First-principles data

formula & space group & functional & remark & formation energy [eV/atom] \\
\hline
orthorhombic ordered Ni$_2$Si$_{0.5}$Ge$_{0.5}$ & #74 & r²SCAN & - & -0.34 \\
tetragonal PdNi$_3$ & #139 & MACE-MPA-0 (machine-learned potential) & - & 0.04 \\
B4P3Sb & P3m1 & GGA-PBEsol & - & -0.11 \\
cubic Sn$_3$LaP$_4$ & #221 & r²SCAN & - & -0.33 \\
tetragonal Ir$_2$LaB$_2$C & #139 & GGA-PBEsol & - & -0.57 \\
hexagonal Zn$_4$LaBa & #191 & r2SCAN+D4 & doubtful: it includes the strain energy of another functional's geometry & -0.30 \\
tetragonal ordered Ga$_{0.8}$Al$_{0.2}$Sb & #119 & optB88-vdW & - & -0.18 \\
orthorhombic ZnPtYLa & #38 & HSE & - & -0.81 \\